Simulation summary

Compound & Case & Functional & Remark & Result \\
\hline
the aqueous equilibrium [Zn(H2O)6]²⁺ + I⁻ ⇌ [ZnI(H2O)5]⁺ + H2O & - & r²SCAN-D4/SMD//B3LYP-D4 with 12 explicit outer waters & the same calculation in ωB97M-V/SMD missed its lab check; the method's mean absolute error on like measurements is 1.9 log units & log10 of the binding constant at 25 °C -0.2 \\
reaction of [Ga(H2O)6]³⁺ with NO3⁻ in water to give [Ga(NO3)(H2O)5]²⁺ and H2O & ligand, in any protonation state: nitrate & r²SCAN-D4/SMD//B3LYP-D4 with no outer waters & the same calculation in ωB97M-V/SMD missed its lab check; the method's mean absolute error on like measurements is 8.8 log units & log10 of the binding constant at 25 °C 3.4 \\
[Sn(H2O)5]²⁺ + C3H3N2⁻ = [Sn(C3H4N2)(OH)(H2O)2]⁺ + 2 H2O (aqueous) & ligand, in any protonation state: pyrazole & ωB97M-V/SMD//B3LYP-D4 with 12 explicit outer waters plus a DLPNO-CCSD(T) correction found without them & the same calculation in ωB97M-V/SMD missed its lab check; the method's mean absolute error on like measurements is 2.3 log units & log10 of the binding constant at 25 °C 13.3 \\
aqueous equilibrium [Zn(H2O)6]²⁺ + C2H4O7P2⁴⁻ ⇌ [Zn(C2H4O7P2)(H2O)4]²⁻ + 2 H2O & ligand, in any protonation state: 1-hydroxyethane-1,1-diphosphonate & ωB97M-V/SMD//B3LYP-D4 with 12 explicit outer waters & this method missed its lab check; the method's mean absolute error on like measurements is 1.8 log units & log10 of the binding constant at 25 °C 16.5; standard Gibbs energy of reaction at 25 °C -94.0 kJ/mol \\
aqueous complex formation ([Ni(H2O)6]^2+ + HS^- = [Ni(HS)(H2O)5]^+ + H2O) & ligand, in any protonation state: sulfide & r²SCAN-D4/SMD//B3LYP-D4 with 12 explicit outer waters & the same calculation in ωB97M-V/SMD missed its lab check; the method's mean absolute error on like measurements is 1.9 log units & log10 of the binding constant at 25 °C 5.0 \\
the aqueous equilibrium [Rh(H2O)6]³⁺ + Cl⁻ ⇌ [RhCl(H2O)5]²⁺ + H2O & - & PBE0-D3(BJ)/SMD//B3LYP-D4 with no outer waters & the same calculation in ωB97M-V/SMD missed its lab check; the method's mean absolute error on like measurements is 8.8 log units & log10 of the binding constant at 25 °C 17.6 \\
[Cu(H2O)6]²⁺ + C6H4NO2⁻ = [Cu(C6H4NO2)(H2O)4]⁺ + 2 H2O (aqueous) & ligand, in any protonation state: picolinate & ωB97M-V/SMD//B3LYP-D4 with 12 explicit outer waters & this method missed its lab check; the method's mean absolute error on like measurements is 1.8 log units & log10 of the binding constant at 25 °C 9.9; standard Gibbs energy of reaction at 25 °C -56.4 kJ/mol \\
the aqueous equilibrium [Al(H2O)6]³⁺ + C2H6O7P2²⁻ ⇌ [Al(C2H6O7P2)(H2O)5]⁺ + H2O & ligand, in any protonation state: 1-hydroxyethane-1,1-diphosphonate & ωB97M-V/C-PCM//B3LYP-D4 with no outer waters & the same calculation in ωB97M-V/SMD missed its lab check & log10 of the binding constant at 25 °C 32.6 \\
the aqueous equilibrium [Sc(H2O)7]³⁺ + HPO4²⁻ ⇌ [Sc(HPO4)(H2O)5]⁺ + 2 H2O & ligand, in any protonation state: phosphate & r²SCAN-D4/SMD//B3LYP-D4 with no outer waters & the same calculation in ωB97M-V/SMD missed its lab check; the method's mean absolute error on like measurements is 8.8 log units & log10 of the binding constant at 25 °C 24.1 \\
aqueous complexation reaction [Zn(NH3)(H2O)5]2+ + NH3 = [Zn(NH3)2(H2O)4]2+ + H2O & - & r²SCAN-D4/SMD//B3LYP-D4 with 12 explicit outer waters & the same calculation in ωB97M-V/SMD missed its lab check; the method's mean absolute error on like measurements is 1.9 log units & log10 of the binding constant at 25 °C 3.3 \\
aqueous complexation reaction [Co(H2O)6]2+ + C3H4N2 = [Co(C3H4N2)(H2O)5]2+ + H2O & ligand, in any protonation state: pyrazole & LC-ωPBE-D3(BJ)/SMD//B3LYP-D4 with no outer waters & the same calculation in ωB97M-V/SMD missed its lab check; the method's mean absolute error on like measurements is 8.8 log units & log10 of the binding constant at 25 °C 3.6 \\
[CoCl2(H2O)4]⁺ + Cl⁻ ⇌ [CoCl3(H2O)3] + H2O in water & - & LC-ωPBE-D3(BJ)/SMD//B3LYP-D4 with no outer waters & the same calculation in ωB97M-V/SMD missed its lab check; the method's mean absolute error on like measurements is 8.8 log units; a closed shell was kept, though an open one is lower & log10 of the binding constant at 25 °C 10.2 \\
[CrF2(H2O)4]⁺ + F⁻ ⇌ [CrF3(H2O)3] + H2O in water & - & ωB97M-V/SMD//B3LYP-D4 with 12 explicit outer waters & this method missed its lab check; the method's mean absolute error on like measurements is 1.8 log units & log10 of the binding constant at 25 °C 3.6; standard Gibbs energy of reaction at 25 °C -20.7 kJ/mol \\
aqueous equilibrium [SnF3]⁻ + F⁻ ⇌ [SnF4]²⁻ & - & DLPNO-CCSD(T)/CBS//B3LYP-D4 plus ωB97M-V/SMD solvation with no outer waters & the same calculation in ωB97M-V/SMD missed its lab check; the method's mean absolute error on like measurements is 9.5 log units & log10 of the binding constant at 25 °C 1.1 \\
the aqueous equilibrium [Cr(NH3)5(H2O)]³⁺ + NH3 ⇌ [Cr(NH3)6]³⁺ + H2O & - & ωB97M-V/C-PCM//B3LYP-D4 with no outer waters & the same calculation in ωB97M-V/SMD missed its lab check & log10 of the binding constant at 25 °C 5.2 \\
[Sn(H2O)5]²⁺ + NO3⁻ = [Sn(NO3)(H2O)3]⁺ + 2 H2O (aqueous) & ligand, in any protonation state: nitrate & r²SCAN-D4/SMD//B3LYP-D4 with 12 explicit outer waters & the same calculation in ωB97M-V/SMD missed its lab check; the method's mean absolute error on like measurements is 1.9 log units & log10 of the binding constant at 25 °C -0.8 \\